Simulation summary

Crystal  Symmetry  Method  Result
Na2O2·8H2O  C2/c  r2SCAN+rVV10 shifted to the HSE06 gap  RI at 589 nm (along b) 1.47; refractive index at 589 nm for light polarized at 47° to a 1.48; refractive index at 19° from [001] at a wavelength of 589 nm 1.48
AlH5Ra  Pna21  r2SCAN shifted to the HSE06 gap  refractive index along the a axis at 589 nm 2.07; RI at 589 nm (along b) 2.07; c-axis refractive index at 589 nm 2.08
CaPbZn2F8  I-4  r2SCAN shifted to the HSE06 gap+SOC  refractive index at 589 nm (E ⊥ c) 1.62; c-axis refractive index at 589 nm 1.61
Cu2O5W  C2/m  r2SCAN shifted to the HSE06 gap  refractive index at 3° from [001] at a wavelength of 589 nm 2.07; RI at 589 nm (along b) 2.13; n (λ = 589 nm, E nearly ⊥ bc) 2.14
Rb2CmF6  P-62m  r2SCAN shifted to the HSE06 gap  refractive index at 589 nm (E ⊥ c) 1.48; c-axis refractive index at 589 nm 1.17
F8Sb2V  C2/c  r2SCAN+U shifted to the HSE06 gap  refractive index at 589 nm for light polarized at 55° to a 1.57; RI at 589 nm (along b) 1.57; refractive index at 16° from [001] at a wavelength of 589 nm 1.60
NaPaI4  C2/m  r2SCAN+rVV10 shifted to the HSE06 gap  refractive index at 31° from [001] at a wavelength of 589 nm 2.21; refractive index at 589 nm for light polarized at 58° to a 2.28; RI at 589 nm (along b) 2.93
IrTe6Cl3  R-3c  r2SCAN shifted to the HSE06 gap+SOC  refractive index at 589 nm (E ⊥ c) 3.87; c-axis refractive index at 589 nm 4.51